First-principles data

Co2IrNiAs2 in P-62m, -1% biaxial strain in the (0001) plane by GGA-PBE (remark: doubtful) -> density of states within about 0.4 eV of the Fermi level 0.895 states/eV per atom, spin polarisation near the Fermi level -47.90 %
trigonal VS₂ (vanadium(IV) sulfide) in P3̄m1, using the HfS₂ cell parameters by GGA-PBEsol -> net magnetic moment 0.35 μB/atom
S1 Se1 Ti1, nanosheet, in-plane uniaxial ε = +2.4%, ⊥ shortest lattice translation, other dimensions kept constant by GGA-PBEsol -> work function 5.50 eV
InAl3O6 in R3, -0.75% biaxial strain in the (10-10) plane by GGA-PBEsol (remark: doubtful) -> hole mass (harmonic mean over directions) 1.958 m_e
SD-Li₂PNO₂, (010) plane strained biaxially by +1% by GGA-PBEsol -> mean electron effective mass 0.58 m_e
tetragonal In3 Sn1 in I4/mmm by GGA-PBEsol -> lattice constant a 4.640 Å, lattice constant c 9.611 Å, density 7.433 g/cm³, mean distance to the nearest neighbour 3.281 Å
Mo in Fm-3m by WC (remark: doubtful: it includes the strain energy of another functional's geometry) -> energy relative to the bcc structure 429.3 meV/atom
tetragonal MnS (manganous sulfide) in I4̄m2, (001) plane strained biaxially by -1.5% by PET-OMat-S (machine-learned potential) (remark: doubtful) -> energy relative to the unstrained cell 1.467 meV/atom, mean in-plane stress, positive in tension -0.696 GPa